At the DFT-r2SCAN level, the (100) Tm2Mo3Si4 surface (P2_1/c, no. 14) (Si-terminated, with Tm beneath) shows a WF of 4.3 eV. At the DFT-r2SCAN level, the (10-10) surface of θ-TaN (P-6m2) (ending in N over Ta) shows a WF of 5.4 eV. In experiments on TaN (phase not stated), the work function is 4.3 eV (film, approximate, gate metal). At the DFT-r2SCAN level, the (011) MgRh3 surface (Imm2, no. 44) (Rh-terminated, with Rh and Mg beneath) shows a WF of 4.9 eV. At the DFT-r2SCAN level, the (101) Sr5AgGa2 surface (I4/mcm, no. 140) (Ga-terminated, with Sr and Sr beneath) shows a WF of 2.8 eV.